First-principles data

formula	system	theory	remark	O K-edge absorption cross section at the 1st of 4 peaks [Mb]	O K-edge XAS intensity at the top of peak 2 of 4 (as a cross section) [Mb]	photoabsorption cross-section σ at the 3rd of 4 O K-edge peaks [Mb]	O K-edge XAS peak cross-section (peak 4 of 4) [Mb]
amorphous InGaZnO4 (cooled at 3 K/ps)	O atom (neighbours Ga at 1.86 Å (which has 5 O), In at 2.10 Å (5 O), In at 2.10 Å (5 O); 2.57 Å from the defect) at an O vacancy (charge 0; the missing O was bonded to 3 In and 1 Zn; nearest metals In at 1.4 Å, In at 2.0 Å, In at 2.7 Å, Zn at 2.7 Å and Ga at 3.1 Å), 1 eV broadening, energy scale calibrated to ZnO's measured peak	r²SCAN with half a core hole	not checked against measurements; a learned potential made the glass; it may ionize in a larger cell	0.67	0.93	0.87	0.42